Simulation summary

[DFT-r2SCAN] orthorhombic Th3Re5Si5 (Amm2): cell volume per atom = 18.8 Å³ per atom
[DFT-PBE] hexagonal SrP (P-62m): ρ_calc = 3.45 g/cm³, ΔE vs. competing phases = -27 meV/atom, E_coh per atom = 3.62 eV atom⁻¹
[r²SCAN+U] monoclinic Na2Fe(O2)(PO4) (P2_1/m): magnetic moment = 0.00 Bohr magnetons per atom
[DFT-r2SCAN] trigonal YbMnZnSb2 (P3m1): ρ_calc = 7.05 g/cm³, E_coh per atom = 2.94 eV atom⁻¹, DOS at the Fermi level = 0.121 per eV per atom
[DFT-r2SCAN] tetragonal Rb2ZnMn2S4 (P4_2/nnm): magnetic moment = 0.00 Bohr magnetons per atom
[r²SCAN+U] orthorhombic NaNi2F6 (Pmn2_1): magnetic moment = 0.33 Bohr magnetons per atom
[DFT-r2SCAN] orthorhombic yttrium fluoride: K_0 = 123 GPa
[DFT-r2SCAN] Ta2Mn3Fe (P63/mmc): computed band gap = 0.00 eV